Computed values

crystal	symmetry	system	theory	remark	¹⁴N isotropic hyperfine coupling constant [MHz]	axial part b of the ¹⁴N hyperfine interaction (A∥ = a_iso + 2b) [MHz]	e²Qq/h (¹⁴N) [MHz]	spin-up minus spin-down electron count in the atom's Voronoi cell [electrons]
β-Si3N4	P6_3/m, No. 176	(B_Si + P_Si) complex, charge -1, spin 1/2, about C1 symmetry, nucleus: N with 1 P at 1.71 Å and 2 Si at 1.74 to 1.75 Å, 1.71 Å from the atom with the most spin	PBEsol on HSE06 geometries	this charge is never the stable one	47.7	1.92	-2.69	0.068